Calculated properties

Q³ α-cristobalite SiO2(101) surface (4.9 SiOH nm⁻²), band of the bend of OH bonded to Si (mixed with the Si-O stretch of OH bonded to Si; motion of the slab's own bonds; the 3rd highest in wavenumber of 4 such; one mode per cell) at the reacting site after the step O-Ru(C5H5)* + HCOOH → O-Ru(O2CH)* + CpH (earlier: RuCp2 binds at O-H and loses Cp as CpH), supercell cross-section 1.6 nm² by DFT-PBEsol (remark: not checked against measurements; the product may have lower forms) → infrared intensity (per cell, field normal to the surface) 0.3 km/mol